Simulation summary

formula & symmetry & system & functional & remark & formation energy [eV] \\
\hline
Ra$_2$ZnTeO$_6$ & No. 225 & Li$_{i}^{0}$ defect, 30-atom cell, from the pure elements & HSE06 hybrid DFT & doubtful: it includes the strain energy of another functional's geometry & 0.75 \\
Zr$_2$PdNiCu$_2$Ga$_2$ & No. 115 & V$_{Zr}^{0}$ defect, 32-atom cell, from the pure elements & PET-MAD-S 1.6 (machine-learned potential) & - & 0.56 \\
MgZn$_3$S$_2$Se$_2$ & No. 160 & V$_{S}^{0}$ defect (next to 4 Zn), 32-atom cell, from the pure elements & WC & doubtful: it includes the strain energy of another functional's geometry & 3.90 \\
LaScGa$_6$ & No. 123 & N$_{i}^{0}$ defect, 32-atom cell, from the pure elements & PET-OMat-S (machine-learned potential) & - & 0.15 \\
Sc$_{10}$Ge$_4$N$_3$ & No. 139 & V$_{Ge}^{0}$ defect (12-fold site), 34-atom cell, from the pure elements & r2SCAN meta-GGA & - & 3.93 \\
Sc$_3$Cu$_2$Zn & No. 164 & V$_{Sc}^{0}$ defect (next to 4 Cu and 4 Zn), 36-atom cell, from the pure elements & HSE06 hybrid DFT & doubtful: it includes the strain energy of another functional's geometry & 2.34 \\
HfZr$_6$N$_7$ & No. 12 & Hf$_{Zr}^{0}$ defect (site 3 of 3), 28-atom cell, from the pure elements & SevenNet-l3i5 (machine-learned potential) & - & -0.16 \\
Ca$_2$Rh$_3$P & No. 166 & V$_{P}^{0}$ defect, 24-atom cell, from the pure elements & SevenNet-0 (machine-learned potential) & - & 3.59 \\
Nb$_2$Mn$_3$Ir & No. 194 & Ir$_{Mn}^{0}$ defect, 36-atom cell, from the pure elements & GGA-PBEsol & doubtful: the cells may be in different spin or electronic states, so their differences needn't come from the stated change & -0.25 \\
Sn$_3$GeO$_5$ & No. 4 & V$_{Sn}^{0}$ defect (site 2 of 3), 36-atom cell, from the pure elements & GGA-PBEsol & - & 2.27 \\
Pt$_6$Ge$_3$Si & No. 12 & Ge$_{Pt}^{0}$ defect (next to 3 Ge, 5 Pt and 2 Si), 30-atom cell, from the pure elements & SevenNet-l3i5 (machine-learned potential) & - & 1.01 \\
Mg$_2$Zn$_3$Se$_4$Te & No. 160 & Te$_{Se}^{0}$ defect (site 4 of 4), 40-atom cell, from the pure elements & HSE06 hybrid DFT & doubtful: it includes the strain energy of another functional's geometry & 1.01 \\
CaAu$_2$ & No. 74 & H$_{i}^{0}$ defect, 24-atom cell, Ca-rich & BEEF-vdW & doubtful: it includes the strain energy of another functional's geometry & 0.68 \\
Sc3Te4 & Pbam & neutral Sc vacancy (site 2 of 2), 28-atom cell, Sc-rich & HSE06 hybrid DFT & doubtful: it includes the strain energy of another functional's geometry & 1.82 \\
Yb2Pd2In & P4/mbm & neutral Pd vacancy, 40-atom cell, from the pure elements & GGA-PBEsol & - & 1.35 \\
YGe$_2$TaO$_8$ & No. 82 & V$_{O}^{0}$ defect (site 1 of 2), 24-atom cell, from the pure elements & LAK & doubtful: it includes the strain energy of another functional's geometry & 4.10 \\
Ba$_2$IrAgN & No. 123 & V$_{Ir}^{0}$ defect, 30-atom cell, from the pure elements & r2SCAN meta-GGA & - & 2.72 \\
FrKCl$_2$ & No. 166 & V$_{Cl}^{0}$ defect, 28-atom cell, from the pure elements & GGA-PBEsol & - & 4.27 \\
TaCo$_6$Al & No. 187 & H$_{i}^{0}$ defect, 24-atom cell, from the pure elements & r²SCAN+rVV10 & doubtful: it includes the strain energy of another functional's geometry & -0.24 \\
YScPt4Al2 & P-6m2 & neutral Pt vacancy (next to 3 Al, 4 Pt, 3 Sc and 1 Y), 32-atom cell, from the pure elements & r2SCAN meta-GGA & - & 2.46 \\
Fe$_2$CoPt$_3$Ni$_2$ & No. 47 & V$_{Pt}^{0}$ defect (next to 4 Fe, 4 Ni and 4 Pt), 32-atom cell, from the pure elements & MACE-MPA-0 (machine-learned potential) & - & 1.73 \\
SnSi$_3$ & No. 6 & V$_{Si}^{0}$ defect (site 9 of 9), 24-atom cell, Si-rich & GGA-PBEsol & - & 0.65 \\
GaAl$_5$P$_3$Sb$_3$ & No. 25 & P$_{Al}^{0}$ defect (next to 4 P), 24-atom cell, from the pure elements & DFT-LDA & doubtful: it includes the strain energy of another functional's geometry & 2.68 \\
Ga$_8$P$_5$Sb$_3$ & No. 146 & P$_{Ga}^{0}$ defect (next to 2 P and 2 Sb), 32-atom cell, from the pure elements & GGA-PBEsol & - & 1.37 \\